Simulation summary

compound & space group & theory & remark & ΔH$_f$ [eV/atom] \\
\hline
LaAlF$_6$ & #148 & SevenNet-l3i5 (machine-learned potential) & - & -3.88 \\
Cd$_2$MgS$_3$ & #44 & PET-OMAD-S (machine-learned potential) & - & -0.90 \\
La$_2$Cr$_4$SiGe$_3$C$_2$ & #107 & MACE-MPA-0 (machine-learned potential) & - & -0.39 \\
MgZn$_4$Se$_5$ & #82 & DFT (LDA) & doubtful: it includes the strain energy of another functional's geometry & -0.76 \\
ZrIrCoAl & F-43m & DFT (LDA) & - & -0.75 \\
Mg$_2$Hg$_2$S$_2$SeTe & #8 & DFT (LDA) & doubtful: it includes the strain energy of another functional's geometry & -0.70 \\
InGaPSb & #11 & DFT-HSE06 & - & 0.00 \\
Sn$_4$S$_2$SeTe & #160 & DFT (LDA) & doubtful: it includes the strain energy of another functional's geometry & -0.44 \\